Calculated properties

## Ra2CaWO6 (Fm-3m, cubic), (210) slab
r2SCAN+U results
surface energy: 1.14 J/m²

## YAs (P63/mmc, hexagonal), (10-12) slab
r2SCAN results
surface energy: 1.17 J/m²

## ScWMoB6 (P3m1, trigonal)
r2SCAN results
magnetic moment: 0.00 μB per atom

## Li2PbSe3 (Cmc21, orthorhombic)
r2SCAN+rVV10 results
volume: 26.2 Å³ per atom

## Sr2LuTaS6 (P21/c, monoclinic)
a learned potential, on a structure that the potential relaxed and DFT didn't results
volume by a learned potential, on a structure that it relaxed and DFT didn't: 23.00 Å³ per atom
formation energy by a learned potential, on a structure that it relaxed and DFT didn't: -1.944 eV per atom
energy above rivals by a learned potential, on a structure that it relaxed and DFT didn't: 42 meV per atom

## Ti3MoC4 (Cmmm, orthorhombic)
r2SCAN results
formation energy: -0.77 eV per atom

## PtSe (P42/mmc, tetragonal)
r2SCAN+D4 results
bulk modulus: 122 GPa

## Ge4SiO4Te2Se4 (I-4, tetragonal)
r2SCAN results
magnetic moment: 0.00 μB per atom